DFT results

With hybrid DFT (HSE06), we obtain for RbZnBrCl2 (P21/m) a calculated direct band gap of 5.56 eV and a calculated band-gap energy (incl. SOC) of 5.51 eV.
With DFT (r2SCAN), we obtain for orthorhombic Ga4AgPdY2 (Amm2) a number of electrons in occupied 4d states per Y atom of 2.1, a mean energy of the filled yttrium 4d states measured from the Fermi level of -2.52 eV, a number of electrons in occupied 4d states per Pd atom of 9.2, a mean energy of the filled palladium 4d states measured from the Fermi level of -3.49 eV, a number of electrons in occupied 4d states per Ag atom of 9.6 and a mean energy of the filled silver 4d states measured from the Fermi level of -5.72 eV.
With DFT (r2SCAN), we obtain for hexagonal Ni3Mg2La (P6/mmm) an average Bader volume of La of 23.2 Å^3, an average Bader volume of Mg of 7.5 Å^3 and an average Bader volume of Ni of 23.1 Å^3.
With DFT (r2SCAN), we obtain for tetragonal Zn4Pd4Mg3 (I4/mmm) a 450 nm reflectance of 51 %, a 550 nm reflectance of 66 %, a 633 nm reflectance of 80 % and a 650 nm reflectance of 82 %.
Calculations on orthorhombic PtNiCr (Imm2) with DFT (r2SCAN) yield a mean atomic volume of 13 Å3/atom.
With DFT (r2SCAN), we obtain for BaCoUS3 (Cmcm) a modulus of the Co atomic spin moment with SO coupling of 1.63 μ_B, a modulus of the U atomic spin moment with SO coupling of 2.08 μ_B and a total spin magnetic moment with spin-orbit coupling of 0.89 μB per formula unit.
Calculations on tetragonal ZnIr9Mn2 (P4/mmm) with DFT (r2SCAN) yield a Mn-3d N(EF) per eV per Mn atom of 0.72, an Ir-5d N(EF) per eV per Ir atom of 1.08 and a Zn-3d N(EF) per eV per Zn atom of 0.035.
With DFT (r2SCAN), we obtain for Sr3Au2Ge2 (C2/m) a G of 22.9 GPa, a Young's modulus E of 59.0 GPa, a ν of 0.29, a ρ_calc of 6.82 g cm⁻³, a modulus of hydrostatic compression of 45.4 GPa and a universal anisotropy index A^U of 0.25.